Crystal	Space group	System	Functional	Remark	Result
HgTaS$_2$	P-6m2	gap: HSE06	an index that was given by hand	with an index that was given by hand	best focus (BF) difference between two pitches on the photomask 7.9 nm; layer thickness d (OD = 3, λ = 193 nm) 66 nm; photomask dense-line image contrast 95.9 %; Re(ñ) of the film at 193 nm 1.50; optical constant k of the film at 193 nm 1.66
Hf$_2$Zr$_2$C$_3$Cl$_2$	P-3m1	gap: HSE06	Meep, on r²SCAN+D4	-	best focus (BF) difference between two pitches on the photomask 8.1 nm; photomask dense-line image contrast 99.8 %